Computed values

Task: estimate the DFT-PBEsol result for a neutral P vacancy in BSiPN4 in R3 (49-atom cell, from the pure elements).
Answer: formation energy 7.83 eV

Task: estimate the DFT-PBEsol result for V_Zn⁰ (site 1 of 5) in rhombohedral Zn5Mg2S7 in R3m, no. 160 (supercell size: 42 atoms, reference: pure elements) (remark: doubtful).
Answer: formation energy 4.45 eV